Calculated properties

PBEsol run on HfZrGe2Si2N8 in Pm (remark: doubtful: it includes the strain energy of another functional's geometry) finished: excess enthalpy over a mechanical mixture of Pm HfGe3Si2N8 and Pm HfZr3Si2N8 = 13.54 meV/atom
PBEsol run on Th2S3-type Ti2O3 (001), t_film = 8.2 Å (remark: doubtful: it includes the strain energy of another functional's geometry) finished: surface energy per unit area = 2.0 J/m2
PBE+D3(BJ) run on W2S3Se in P3m1, vanadium-for-W substitution (site 2 of 4), 25% V doping finished: unit-cell parameter a = 3.181 Å, cell length c = 24.33 Å, average distance from the dopant site to its 6 nearest neighbors = 2.403 Å, volume change per atom = -1.201 %
PBE run on PtCuGaAs (11-20) in P3m1, t_film = 5.7 Å (remark: doubtful: it includes the strain energy of another functional's geometry) finished: surface energy per unit area = 0.9 J/m2
PBEsol run on VNbC2 in P-6m2, (11-20) surface, 7.6 Å film finished: surface energy per unit area = 3.2 J/m2
PBEsol run on TaMoN2 in P-6m2 finished: density of states within about 0.4 eV of the Fermi energy = 0.424 states/eV per atom
PBE+D3(BJ) run on As2Te3 in C2/m, sheet, 3 layers finished: ionization potential = 4.7 eV
r2SCAN run on Ta5B6 in Cmmm, N-for-B substitution (site 3 of 3), 8.33% N doping finished: unit-cell parameter a = 3.138 Å, b = 23.32 Å, cell length c = 3.239 Å, average distance from the dopant site to its 2 nearest neighbors = 2.083 Å, volume change per atom = 1.274 %
MACE-MPA-0 (machine-learned potential) run on Ga5AlN6 in P3m1, P-for-N substitution (site 1 of 6), sublattice concentration 1/24 finished: substitution energy = 2.8 eV
PBE run on NiSbSe (001) in P213, t_film = 12.1 Å finished: density of states within about 0.2 eV of the Fermi energy = 0.465 states/eV per atom
LDA run on PtSTe (11-20) in P3m1, t_film = 7.7 Å (remark: doubtful: it includes the strain energy of another functional's geometry) finished: surface energy per unit area = 1.2 J/m2
PBE run on HfZrO4 (110) in I41/a, t_film = 3.5 Å finished: ionization potential = 6.4 eV
r²SCAN+D3(BJ) run on InBr3 in C2/m, 2D form, 1-layer-thick film finished: cleavage energy E_cl = 0.2 J/m2
PET-MAD-S 1.6 (machine-learned potential) run on NbWSi4 (100) in C2/m, t_film = 12.0 Å finished: surface energy per unit area = 2.0 J/m2
r²SCAN0 run on YAlInN3 in P3m1, (11-20) surface, 9.7 Å film finished: EA = 2.4 eV
PBEsol run on TiNbB2 in Amm2, neutral H in an interstitial position, 28-atom supercell, elemental reference states finished: E_form = -0.4 eV
PBE run on InGaSe3 (11-20) in R3c, t_film = 10.2 Å finished: ionization potential = 5.9 eV
PBEsol run on Ni3Al4 (001) in C2/m, t_film = 13.6 Å finished: work function = 4.5 eV
r2SCAN run on CdHgSSe (11-20) in R3m, t_film = 8.6 Å finished: ionization potential = 5.9 eV
r2SCAN run on NiFeSb in R3m finished: unit-cell parameter a = 4.084 Å, cell length c = 10.27 Å
LDA run on MgCdTe2 (11-20) in P3m1, t_film = 4.6 Å finished: EA = 3.2 eV
vdW-DF2 run on SnSi4C5 in R3m, neutral missing Sn atom, 40-atom supercell, elemental reference states (remark: doubtful: it includes the strain energy of another functional's geometry) finished: E_form = 1.4 eV
r²SCAN+D3(BJ) run on Hf2TaNbTe8 in C2/m finished: volume = 28 Å3/atom
PET-OMat-S+D3(BJ) (machine-learned potential) run on MoSeTe in P63mc, 2D form, 2 layers thick finished: cleavage energy E_cl = 0.6 J/m2